Pb₃C₂Ge [P3m1, no. 156] by r2SCAN meta-GGA → density ρ 8.702 g/cc, mean NN distance 2.374 angstrom, unit cell dimension a 3.956 angstrom, length of lattice vector c 10.11 angstrom, mean radius of the first coordination shell around the lead site 2.365 angstrom
germanium dioxide [R32, no. 155] by GGA-PBE → density ρ 2.983 g/cc, mean NN distance 1.760 angstrom, unit cell dimension a 8.499 angstrom, length of lattice vector c 8.380 angstrom, mean distance d_avg of the 4 nearest atoms from the Ge site 1.763 angstrom [measured: GeO2 (phase not stated): density 4.28 g/cm³]